DFT results

## Mn substituting for Al at the Σ5 (310)[001] symmetric tilt grain boundary in L12 Al3Sc, 0.95 solute atoms per nm²
r2SCAN results
shortest Mn-Al distance: 2.54 Å
shortest Mn-Sc distance: 3.12 Å
expansion normal to the boundary, relative to the clean one: -0.03 Å
magnetic moment of the Mn solute: 3.08 μB